formula; system; method; remark; Fermi level above the monoclinic HfO2 VBM at which charge states +2 and 0 have equal formation energy [eV]; ε(+2/0) below the conduction band minimum of monoclinic HfO2 [eV]; E(+2/0) − E_V, with E_V of amorphous SiO2 [eV]; energy from the +2/0 transition level up to the amorphous SiO2 CBM [eV]
O vacancy near the interface of monoclinic HfO2(001) on amorphous SiO2; a-SiO2 side, 0.6 Å from interface 2, local coordination 1 Hf + 1 Si; HSE06; "one site in one model; not converged with the cell's size; this method missed its lab check"; 3.57; 2.11; 4.18; 3.29